Simulation summary

cubic LaFeO3 (Pm-3m)
functional: DFT (PBE)
density: 6.880 g cm⁻³
average nearest-neighbor distance: 2.103 Å
unit cell dimension a: 3.884 Å
mean distance between the iron site and the 6 closest atoms: 1.942 Å
lab value: LaFeO3 (orthorhombic, Pnma): density = 6.63 g/cm³

Ta3VO8 (Cmmm)
functional: DFT (PBE)
volume: 11.7 Å^3/atom

InAuSb2 (R3m), on the lattice of InGaSb2
functional: DFT (r2SCAN)
density of states within about 0.2 eV of the Fermi energy: 0.629 states/eV per atom
average vF: 5.998 10⁵ m/s

Ga2TeSe (P-6m2), P-6m2 order with 5% unlike pairs
functional: SCAN
remark: doubtful: it includes the strain energy of another functional's geometry
formation energy from the elements: -0.45 eV/atom

HfSnO4 (P2_1/m), -1% biaxial strain in the (010) plane
functional: DFT (PBEsol)
CBM effective mass: 0.42 m_0

RbLi6BiO6 (R-3m)
functional: revPBE+D3(BJ)
CBM effective mass: 0.49 m_0

ScSbSeTe2, sheet
functional: DFT (PBE)
calculated minimum vertical band gap: 1.180 eV

RuCo3 (Cmmm)
functional: MACE-MPA-0 (machine-learned potential)
K0: 212 GPa

Mg4SnSiO8 (F-43m)
functional: SevenNet-l3i5 (machine-learned potential)
volume: 10.7 Å^3/atom

Ag3VO4 (P-1), +3% biaxial strain in the (001) plane, other dimensions held
functional: DFT (r2SCAN)
average nearest-neighbor distance: 1.910 Å
minimum distance from Ag to its nearest neighbors: 2.166 Å
maximum first-shell Ag–neighbour separation r_max: 2.569 Å

Co2Cu2Al (Imm2), -0.5% uniaxial strain along [100]
functional: DFT (PBEsol)
volume: 11.3 Å^3/atom

AuSbS2 (R-3m)
functional: DFT (r2SCAN)
density of states within about 0.2 eV of the Fermi energy: 0.247 states/eV per atom
average vF: 6.332 10⁵ m/s

InGa2Al3N6 (Cm)
functional: DFT (PBE)
volume: 11.8 Å^3/atom

rock-salt CeP
functional: SevenNet-l3i5 (machine-learned potential)
remark: without LO-TO splitting
top zone-centre optical mode: 214 cm⁻¹

rhombohedral AgTaO3 (R3c)
functional: DFT (PBE)
formation energy from the elements: -1.98 eV/atom

CaHBr (P4/nmm)
functional: SevenNet-l3i5+D3(BJ) (machine-learned potential)
remark: without LO-TO splitting
top zone-centre optical mode: 1172 cm⁻¹

HfZr2N3 (Cmcm), -3% biaxial strain in the (001) plane
functional: PET-OMAD-S (machine-learned potential)
volume: 11.1 Å^3/atom

Cr3InN (Pm-3m)
functional: DFT (r2SCAN)
formation energy from the elements: 0.08 eV/atom

SrBiCuS3 (Cmcm)
functional: DFT (PBE)
formation energy from the elements: -0.90 eV/atom

Pb4FeTaO8 (Cmmm)
functional: PBE+U
maximum atom-resolved spin moment: 4.144 μ_B

CsLiCaF4 (P4/mmm)
functional: HSEsol
calculated minimum vertical band gap: 6.324 eV

LiLaMo2O8 (I-4), at 4 GPa
functional: DFT (PBEsol)
remark: doubtful
reciprocal of the direction-averaged inverse hole effective mass: 1.974 m_0

Ti2Ga (P6_3/mmc)
functional: DFT (LDA)
remark: without LO-TO splitting
top zone-centre optical mode: 308 cm⁻¹

Zr2SeTe3 (Pm)
functional: r2SCAN+D3(BJ)
density: 5.884 g cm⁻³
average nearest-neighbor distance: 2.793 Å
unit cell dimension a: 6.814 Å
lattice constant b: 3.934 Å
lattice constant c: 13.74 Å
β (conventional cell): 99.13 °